compound, space group, system, theory, result
TiTaW(112̄0) surface, No. 156, 4.5 Å film, hybrid DFT (HSE06), density of states within about 0.2 eV of the Fermi level 1.142 states/eV per atom
NiCr₂TiO₆, No. 146, -, DFT (r2SCAN), lattice constant a 4.988 Å; lattice constant c 13.66 Å